Computed values

| formula | space group | case | theory | result | experimental value |
|---|---|---|---|---|---|
| B7Ir2Ta2 | P-6m2 | non-spin-polarized | GGA-PBE | density 12.56 g/cm³; cohesive energy 7.19 eV/atom; states at Fermi level 0.42 per eV per atom | - |
| Co3S4 | C2/m | - | r²SCAN | density 4.97 g/cm³; energy above competing phases 65 meV/atom; cohesive energy 4.19 eV/atom | Co3S4 (linnaeite, Fd-3m): density 4.88 g/cm³ (calculated from X-ray cell) |
| In3Pu | Pm-3m | - | r²SCAN | density 9.67 g/cm³; cohesive energy 3.04 eV/atom; states at Fermi level 0.69 per eV per atom | density 9.9 g/cm³ (partially ordered AuCu3 type, X-ray) |
| BaSe3Zr | Cmc2_1 | - | r2SCAN+rVV10 | density 5.47 g/cm³; energy above competing phases 74 meV/atom; cohesive energy 5.15 eV/atom | - |
| Ge2O6Th | P-31m | - | r²SCAN | density 7.32 g/cm³; energy above competing phases 9 meV/atom; cohesive energy 6.02 eV/atom | - |
| Hf2PTe2 | P-3m1 | - | r2SCAN+rVV10 | density 8.55 g/cm³; energy above competing phases -3 meV/atom; cohesive energy 5.56 eV/atom; states at Fermi level 0.28 per eV per atom | - |
| C4LuRhSc2 | C2/m | - | r²SCAN | density 7.17 g/cm³; energy above competing phases 30 meV/atom; cohesive energy 6.61 eV/atom; states at Fermi level 0.20 per eV per atom | - |
| BaNi2(AsO4)2 | R-3 | - | r2SCAN+U | density 5.26 g/cm³; energy above competing phases -31 meV/atom | - |
| Mn2SbSn | P-6m2 | - | r²SCAN | density 6.90 g/cm³; cohesive energy 3.20 eV/atom; states at Fermi level 0.384 per eV per atom | - |
| B4Ir4Tm | P4_2/n | - | GGA-PBE | density 14.14 g/cm³; energy above competing phases -23 meV/atom; states at Fermi level 0.26 per eV per atom | - |
| Br5Cs2In | Cmcm | - | r2SCAN+rVV10 | density 4.11 g/cm³; energy above competing phases 21 meV/atom; cohesive energy 3.04 eV/atom | - |
| Ba2CoO6Os | C2/m | - | r²SCAN | density 7.65 g/cm³; energy above competing phases -31 meV/atom; cohesive energy 5.50 eV/atom | - |